Computed values

When a neutral Pd vacancy (site 2 of 3) in PtPd5Si3 (Amm2) (36-atom cell) is calculated with PBE, the average outward breathing displacement of the defect's nearest neighbours is -0.042 Å and the greatest distance moved by any host atom is 0.299 Å.
When neutral Ir on the Al site (IrAl) in cubic MgIrAl2 (#225) (32-atom cell) is calculated with PBE, the average outward breathing displacement of the defect's nearest neighbours is 0.009 Å and the greatest distance moved by any host atom is 0.366 Å.
We ran PBEsol on neutral Pd on the Fe site (PdFe) in L12 Pd3Fe (#221) (32-atom cell) and found that its average outward breathing displacement of the defect's nearest neighbours is 0.036 Å and its greatest distance moved by any host atom is 0.036 Å.
When a neutral Pt-on-Co antisite in MnCoPt3Ni3 (P-4m2) (32-atom cell) is calculated with LDA, the average outward breathing displacement of the defect's nearest neighbours is 0.045 Å and the greatest distance moved by any host atom is 0.065 Å.
When neutral C on the Ge site (CGe) in cubic Si4Ge3C (#215) (32-atom cell) is calculated with PBE, the average outward breathing displacement of the defect's nearest neighbours is -0.368 Å and the greatest distance moved by any host atom is 0.373 Å.
When a neutral As vacancy (next to 3 Al and 1 Ga) in Ga3AlN2As2 (P3m1) (32-atom cell) is calculated with PBE, the average outward breathing displacement of the defect's nearest neighbours is -0.268 Å and the greatest distance moved by any host atom is 0.343 Å.
We ran PBEsol on a neutral Si-site vacancy (VSi) (site 2 of 4) in trigonal TaSiC2 (#156) (48-atom cell) and found that its average outward breathing displacement of the defect's nearest neighbours is 0.452 Å and its greatest distance moved by any host atom is 0.471 Å.
When a neutral N-site vacancy (VN) (next to 3 Sn) in rhombohedral ordered Sn1.5Ge1.5N4 (#146) (28-atom cell) is calculated with PBE, the average outward breathing displacement of the defect's nearest neighbours is -0.195 Å and the greatest distance moved by any host atom is 0.198 Å.
We ran PBE on neutral In on the Al site (InAl) in rhombohedral ordered InAl0.5Ga0.5O3 (#146) (40-atom cell) and found that its average outward breathing displacement of the defect's nearest neighbours is 0.172 Å and its greatest distance moved by any host atom is 0.226 Å.
When a neutral Se-site vacancy (VSe) (site 2 of 2) in trigonal Bi3Te2Se (#156) (36-atom cell) is calculated with PBE+D3(BJ), the average outward breathing displacement of the defect's nearest neighbours is -0.196 Å and the greatest distance moved by any host atom is 0.197 Å.
We ran PBEsol on a neutral N-site vacancy (VN) (site 2 of 2) in rhombohedral Zr5CN4 (#166) (30-atom cell) and found that its average outward breathing displacement of the defect's nearest neighbours is 0.078 Å and its greatest distance moved by any host atom is 0.086 Å.
We ran PBE on a neutral N vacancy in Ti3TlN (Pm-3m) (35-atom cell) and found that its average outward breathing displacement of the defect's nearest neighbours is -0.040 Å and its greatest distance moved by any host atom is 0.041 Å.